Computed values

At the MS2 level, Hg1 I6 K2 Sn1 (P4/mmm) shows a density of states within about 0.2 eV of the Fermi level of 0.144 states/eV per atom.